## Rh Σ5 (001) twist GB (fcc) with In, solute swapped for a Rh atom 1.1 Å from the plane of the boundary, one per 0.72 nm² of boundary area
r²SCAN results
remark: this method missed its lab check
segregation energy from a substitutional site in bulk Rh (negative if bound): -0.36 eV

## Zn at the coincidence interface of Rh(111) with N-terminated TiN(111), one solute atom per 1.00 nm², matched at 16:13 surface cells, rotated by 13.9°, TiN strained by -0.4% and -0.4%
r²SCAN results
remark: not checked against measurements; an idealized interface, with no sites tried inside the TiN
segregation energy from a substitutional site in bulk Rh (negative if bound) (most stable site): -0.37 eV